Simulation summary

When CaNbO2S (No. 123) (on the lattice of SrNbO2S) is calculated with LDA, the compression modulus is 133 GPa.
We ran WC on wurtzite aluminum antimonide (No. 186) and found that its Debye temperature derived from elastic moduli is 281.3 K. As measured, AlSb (F-43m) has a Debye temperature of 292 K (referred to 0 K).
When Sc2InGaO6 (P-3m1) is calculated with r2SCANh, the theoretical band gap is 3.33 eV.
We ran LDA on Pb5Ge7 (lead germanide) (No. 5) and found that its volume is 24.1 Å³ per atom.